Simulation summary

At the v2-sregTM level, the (100) surface of Mg4LaIr2 in P42/mnm (8.4 Å film) shows a D(E) averaged from about 0.2 eV below to about 0.2 eV above E$_{F}$ of 0.381 states/eV per atom.